Compound	Case	Functional	Remark	E_t − E_V (+2/+1, o-HfO₂) [eV]	(+2/+1) defect level below E_C of o-HfO₂ [eV]	+2/+1 trap level above the valence band edge of amorphous SiO₂ [eV]	E_CBM(a-SiO₂) − ε(+2/+1) [eV]
an O vacancy near the interface of orthorhombic HfO2(100) on amorphous SiO2	1.9 Å into the amorphous SiO2 from interface 1, at a site bonded to 2 Si	HSE06	one site in one model; a metastable level; the defect moves or rebonds away from this site; not converged with the cell's size; this method missed its lab check	4.18	1.86	4.70	2.77